[HISS] strontium titanium oxide(11-20) slab (R-3), 8.0 Å thin film: electron affinity = 1.40 eV [observed: SrTiO3 (Pm-3m): electron affinity = 3.9 eV]